With r²SCAN, we obtain for YScMg₂Pd₄ (space group R-3m) an Y 4d partial density of states at the Fermi level per eV per Y atom of 0.85, a Sc 3d partial density of states at the Fermi level per eV per Sc atom of 0.87 and a Pd 4d partial density of states at the Fermi level per eV per Pd atom of 0.16.
Calculations on SnAs₂Se₄ (space group Cmcm) with r²SCAN yield an atomic volume of 24.7 Å³ per atom.
With r2SCAN+rVV10 shifted to the HSE06 gap, we obtain for Ba(SeH)I (space group C2/m) a zero-frequency electronic refractive index of 1.91, a high-frequency dielectric constant of 3.64, an index of refraction at 589 nm of 1.97, a long-wavelength refractive-index anisotropy of 0.023, an optical birefringence at 589 nm of 0.028 and an Abbe coefficient of 22.
Calculations on Y₃Mn₄Ge₄ (space group Immm) with r²SCAN yield an enthalpy of formation of -0.67 eV/atom.